DFT results

When an O vacancy with added H near the interface of orthorhombic Hf0.5Zr0.5O2(100) on amorphous SiO2 (0.3 Å into the orthorhombic Hf0.5Zr0.5O2 from interface 2) is calculated with HISS (remark: one site in one model; shallow levels aren't counted; the passivant doesn't stay bonded at the defect; a nearby site is lower; a lower state of another sort isn't counted; includes a wider rearrangement of the stack; its depth differs with its charge), the equilibrium defect charge state for E<sub>F</sub> at the orthorhombic Hf<sub>0.5</sub>Zr<sub>0.5</sub>O<sub>2</sub> VBM is 3 e and the favoured charge state with the Fermi level at the conduction band edge of orthorhombic Hf<sub>0.5</sub>Zr<sub>0.5</sub>O<sub>2</sub> is 1 e.